Compound; Symmetry; Theory; Voigt–Reuss–Hill shear modulus [GPa]; Polycrystalline Young's modulus (Hill) [GPa]; Elastic tensor component C11 [GPa]; Elastic tensor component C12 [GPa]; Elastic tensor component C13 [GPa]; Elastic tensor component C33 [GPa]
Ta₂Ag₂MgBaO₈; P3̄; SevenNet-0 (machine-learned potential); 17.04; 47.48; 106.6; 80.85; 49.15; 101.2